First-principles data

Pd2Ti3 (space group No. 139) by PBEsol → V/N 15.6 Å³ per atom